Calculated properties

* thallium lead lanthanum bromide (TlPbLaBr₆) (space group P-31c): r2SCAN+rVV10 shifted to the HSE06 gap energy at which direct absorption first reaches 1 per micrometre 4.59 eV, calculated offset of the absorption onset above the band gap 0.24 eV, energy at which direct absorption first reaches 10 per micrometre 4.95 eV, absorption coefficient at 589 nm from direct transitions 0.00 per μm, limiting efficiency of a 0.5-micrometre-thick solar cell based on the direct absorption spectrum 0.0 %